DFT results

r2SCAN+U gives MgCoPdO3 [C2/c] a net magnetic moment of 0.00 μB/atom. r2SCAN+DMFT on the frontier bands at 600 K with U = 3.6 eV and J = 0.75 eV, paramagnetic predicts that vanadium dioxide(M1) (u: 3.6, j: 0.75, bands: r2scan, kelvin: 600) has a paramagnet's lasting local moment along one axis by DMFT on the frontier bands of 1 μB. r2SCAN+U gives RuSiO5 [P2] a largest atomic moment of 1.32 μB, a magnetisation of 0.00 T and a lead of parallel spins over the best other order of -251 meV per magnetic atom. DFT-PBEsol predicts that LiRh2Ga [Fm-3m] has a shear modulus of 74 GPa and a Young's modulus of 193 GPa. DFT-r2SCAN predicts that Sn6Ge [C2/c] has a net magnetic moment of 0.00 μB/atom. DFT-r2SCAN gives Sm2CrNiSi4 [Pmmn] a bulk modulus of 112 GPa. r2SCAN+rVV10 gives NbSbSe4 [P4122] a theoretical band gap of 0.00 eV. DFT-r2SCAN predicts that Hf2Ni5N [Pmma] has a density of 11.40 g/cm³, an energy above competing phases of 86 meV/atom, a cohesive energy of 5.75 eV/atom and a states at Fermi level of 0.33 per eV per atom.